DFT results

stannite Cu2CdSiTe4(001) surface (outermost layer half a plane of Cu, subsurface 2 Te, from the bulk band edges) was studied in r2SCAN+rVV10, where its ionization potential equals 4.60 eV. Al vacancy in MgAl2SiN4 (I-42m) (in the growth that favours it most) was studied in r2SCAN with HSE06 band edges, where its E_form at the VBM (q = +3) equals 4.89 eV, its E_form at the VBM (q = +2) equals 6.19 eV, its E_form at the VBM (q = -2) equals 11.73 eV and its E_form at the VBM (q = -3) equals 15.13 eV. Within r2SCAN with HSE06 band edges, a magnesium antisite on the tin site in MgSnO3 (R3c) (remark: further charges may be stable) is found to have a FWHM at room temperature of the luminescence from electron capture by a centre of charge -1 of 0.69 eV. LaIr2GaSi(001) surface (P4/nmm) (outermost layer half a plane of La, subsurface Ir) was studied in r2SCAN, where its E_vac − EF equals 2.70 eV.